## C4 Sc4 Ta1 [C2/m, no. 12], O at infinite dilution
r2SCAN results
relaxation volume of O on the C site: -2.6 Å³